DFT results

A C atom (in C8H24N4Ta; bonded to 3 H and N; one of 8 alike) of the adsorbed product of the step O-H* + Ta(NMe2)5 → O-Ta(NMe2)4* + HNMe2 on (001)-oriented anatase TiO2 after surface hydroxylation (4.7 × 10¹⁴ terminal OH groups/cm²) (coverage 0.78 per nm²) was studied in r²SCAN on r²SCAN+rVV10 geometries (remark: the real surface's full reconstruction is left out; the product may have lower forms), where its ground-state partial charge on C from Bader analysis equals 0.35 e, its Bader charge on C in the core-hole state, including the charge of the hole equals -0.75 e, its number of electrons gained by the adsorbate on core-hole formation from Bader analysis, which overestimates the charge transfer equals 0.14 and its spread of the C 1s initial-state shifts across like atoms (highest minus lowest) equals 0.51 eV.
A C atom (bonded to O and Co; C-O 1.14 Å, C-Co 1.78 Å; one of 3 alike) of intact adsorbed dicobalt hexacarbonyl tert-butylacetylene on clean (0001)-oriented α-Al2O3 surface (coverage 0.73 per nm²) was studied in r²SCAN on r²SCAN+rVV10 geometries (remark: a bond of the surface opens; less sure, as electrons probably drifted into a level that the hole pulls down), where its Bader charge on C in the core-hole state, including the charge of the hole equals 0.44 e and its number of electrons gained by the adsorbate on core-hole formation from Bader analysis, which overestimates the charge transfer equals 0.17.